Computed values

crystal, method, remark, result
CH₃F on the Si/Ti-terminated (0001) surface of Ti₅Si₃, rev-vdW-DF2, the program warned about an electronic state, "change in zero-point vibrational energy (ZPVE) upon adsorption 0.04 eV; net Bader charge of the adsorbate -0.04 e; adsorbate-induced work function change, one adsorbate per 1.44 nm² -0.54 eV; highest harmonic vibrational frequency of the adsorbate 3083 cm⁻¹"
SiH₄ adsorbate on a Si/Ti-terminated (131) slab of C54-type TiSi₂ (bulk axes a < b < c), rev-vdW-DF2, "some starts fell apart, so it may be short-lived", "change in zero-point vibrational energy (ZPVE) upon adsorption 0.03 eV; net Bader charge of the adsorbate -0.55 e; adsorbate-induced work function change, one adsorbate per 1.11 nm² 0.19 eV; highest harmonic vibrational frequency of the adsorbate 2127 cm⁻¹"